Crystal  Space group  Functional  Shear modulus [GPa]  Elastic modulus (E) [GPa]
LaPd$_3$Se$_4$  Pm$\bar{3}$n, cubic  r2SCAN+rVV10  28  76
Y$_6$MgRh$_2$  Immm, orthorhombic  r²SCAN  26  67